Computed values

HSE06 hybrid DFT predicts that a vacant O site in quartz (silica) (P3_221) (charge -1, spin 1/2, about C1 symmetry, nucleus: O with 2 Si at 1.58 to 1.70 Å, 1.7 Å from the atom with the most spin) (remark: a lower, rearranged state exists) has an oxygen-17 hyperfine interaction tensor eigenvalue closest to zero of -99.1 MHz, a ¹⁷O HFC principal value A_ii (second largest in magnitude) of -101 MHz, a ¹⁷O HFC principal value A_ii (greatest in magnitude) of -128 MHz and a core correction A_1c to the ¹⁷O Fermi-contact hyperfine coupling of 5.60 MHz.
HSE06 hybrid DFT predicts that a Mo interstitial defect in monoclinic hafnium oxide (charge -3, spin 1/2, about C1 symmetry, nucleus: O with 4 Hf at 2.11 to 2.25 Å, 3.63 Å from the atom with the most spin) (remark: this charge is never the stable one) has an oxygen-17 hyperfine interaction tensor eigenvalue closest to zero of -6.46 MHz, a ¹⁷O HFC principal value A_ii (second largest in magnitude) of -6.61 MHz, a ¹⁷O HFC principal value A_ii (greatest in magnitude) of -14.1 MHz and a core correction A_1c to the ¹⁷O Fermi-contact hyperfine coupling of 1.52 MHz.